{"compound": "SrTiGeO5", "space_group": "P21/c", "system": "Ga substituting for Ge, 1 in 4", "method": "PBEsol", "remark": "doubtful", "net spin moment of the cell [μB]": 1}
{"compound": "MoS₂", "system": "substitutional I impurity at the S site (I_S) in a sheet, 7.14% I", "method": "r²SCAN", "net spin moment of the cell [μB]": 1, "largest spin moment on one atom [μB]": 0.312}